DFT results

compound	space group	case	method	result
La6CoAg2	P21/c	-	r²SCAN	magnetization M 0.0 μB per atom
C12H10CdN2O8	P2/c	-	r²SCAN+rVV10	Cd–O nearest-neighbor distance 2.26 angstrom
CaIr3P2	C2/m	-	r²SCAN	calculated E_g^SOC 0.00 eV
Ti3Mn2Ga	P4/mmm	-	r²SCAN	absolute value of the nuclear quadrupole coupling constant of gallium 14.6 MHz; maximum gallium nuclear quadrupole resonance (NQR) frequency 7.30 MHz
La2RhAgIn	P21/m	-	r²SCAN	mean Bader effective charge Q_B of La 1.35 e; mean Bader effective charge Q_B of Rh -1.34 e; mean Bader effective charge Q_B of Ag -1.11 e; mean Bader effective charge Q_B of In -0.24 e
Zr2Ti3Ir	R-3m	-	r²SCAN	stiffness matrix element C11 217 GPa; stiffness matrix element C12 84.6 GPa; stiffness matrix element C13 109 GPa; stiffness matrix element C33 244 GPa; stiffness matrix element C44 52.4 GPa; stiffness matrix element C14 15.2 GPa
Fe4Pd4Pt	I4/mmm	-	r²SCAN	density of states at the Fermi level with spin-orbit coupling 0.74 per eV per atom
K2NaCa2TiSi7O19(OH)	P-1	-	r²SCAN	H–O nearest-neighbor distance 0.98 angstrom; Si–O nearest-neighbor distance 1.57 angstrom; Ti–O nearest-neighbor distance 1.85 angstrom; Ca–O nearest-neighbor distance 2.23 angstrom; Na–O nearest-neighbor distance 2.23 angstrom; K–O nearest-neighbor distance 2.75 angstrom
SrLa5N6	C2/m	-	r²SCAN	E_f -1.3 eV per atom
Na3Pt10Si5	R32	-	r²SCAN	mean Bader effective charge Q_B of Na 0.84 e; mean Bader effective charge Q_B of Pt -0.96 e; mean Bader effective charge Q_B of Si 1.41 e
Mn2CoPd9	P4/mmm	-	r²SCAN	d(log moment)/d(log volume) 0.11; B 167 GPa
Na3NiH5	Cmcm	-	r²SCAN	B/G 1.47; longitudinal speed of sound 5.27 km s⁻¹; shear sound velocity 3.15 km s⁻¹; mean sound speed 3.48 km s⁻¹; Debye temperature (Θ_D) 471 K; glass limit of κ_lat 1.3 W m-1 K-1
LiBiZnF6	P-31c	-	r²SCAN	splitting of the top two valence bands 0.51 eV
Hf4Fe2Sn5	P2/m	Sn-119 Moessbauer spectrometry	r²SCAN	average isomer shift relative to CaSnO3 or SnO2 1.95 mm/s
Rb2GeO2S	P-1	-	r²SCAN	V_zz(Ge) -12.2 ×10²¹ V/m²; electric field gradient asymmetry η at the germanium nucleus 0.99; absolute value of the nuclear quadrupole coupling constant of germanium 57.7 MHz; maximum germanium nuclear quadrupole resonance (NQR) frequency 8.80 MHz; V_zz(S) 15.6 ×10²¹ V/m²; electric field gradient asymmetry η at the sulfur nucleus 0.24
Ba2SnTe3	C2/c	-	r²SCAN+rVV10	stiffness matrix element C44 7.5 GPa; stiffness matrix element C55 28.9 GPa; stiffness matrix element C66 6.5 GPa; stiffness matrix element C15 -13.4 GPa; stiffness matrix element C25 0.1 GPa; stiffness matrix element C35 14.0 GPa
Ca2NiC2	C2/c	-	r²SCAN	nickel 3d occupation number per atom 8.9; band center ε_3d − E_F of occupied Ni states -2.56 eV; carbon 2p occupation number per atom 3.6; band center ε_2p − E_F of occupied C states -5.42 eV
TiVMoCo	F-43m	-	r²SCAN	450 nm reflectance 65 %; 550 nm reflectance 64 %; 633 nm reflectance 68 %; 650 nm reflectance 67 %
La3Ag2	I4/mmm	-	r²SCAN	orbital-resolved DOS at E_F for La 5d (eV⁻¹ per La atom) 1.14; orbital-resolved DOS at E_F for La 4f (eV⁻¹ per La atom) 0.12; orbital-resolved DOS at E_F for Ag 4d (eV⁻¹ per Ag atom) 0.071
Mg4Ta3NbN8	R-3m	-	HSE06	calculated energy band gap 0.0 eV
Sc4BSe3	Cmmm	-	r²SCAN	stiffness matrix element C11 167 GPa; stiffness matrix element C12 48.7 GPa; stiffness matrix element C13 63.4 GPa; stiffness matrix element C22 174 GPa; stiffness matrix element C23 37.8 GPa; stiffness matrix element C33 180 GPa
Rb2PbNiF6	Fm-3m	-	r²SCAN+U	largest sphere-integrated spin magnetisation 1.74 μB
Mg2Ni12P7	P-6	-	r²SCAN	volume 12 Å^3/atom
Mg4Ir7P6	Im-3m	-	r²SCAN	iridium 5d occupation number per atom 8.0; band center ε_5d − E_F of occupied Ir states -3.79 eV; phosphorus 3p occupation number per atom 3.8; band center ε_3p − E_F of occupied P states -5.58 eV